hydroxylated α-Al$_{2}$O$_{3}$(0001) surface with 15.3 bridging OH groups per nm², band of the umbrella of CH3 bonded to Si (3 modes per cell) at the reacting site before the step O-SiMe3* + TiCl4 → O-TiCl3* + SiMe3Cl (earlier: SiMe3(NMe2) binds at O-H and loses NMe2 as HNMe2), cell area 1.4 nm² by r2SCAN+rVV10 (remark: such values missed their lab check in r2SCAN+rVV10) => harmonic freq. (intensity-weighted avg.) 1246 cm⁻¹, harmonic wavenumber with deuterium substituted for hydrogen 992 cm⁻¹
the reaction SiH3CH3* → SiH2CH3* + H* on Si-terminated NbSi2(10-12) precovered with 6.5 Br per nm², 1.53 nm² cell by rev-vdW-DF2 (remark: this method missed its lab check on clean surfaces' barriers; the surface itself rearranges; it binds differently on the clean surface) => coverage-induced shift of the transition-state energy from its clean-surface value, both relative to the gas phase 1.19 eV